{"formula": "a-InGaZnO₄", "case": "W atom occupying an In site (W_In), site-averaged, E_F at the VBM, referenced to bcc W and tetragonal In", "xc": "r2SCAN", "remark": "the same calculation in HSE06 failed its lab check; a learned potential made the glass; only 2 of 6 sites gave a value", "formation energy in charge state +1 [eV]": -1.39}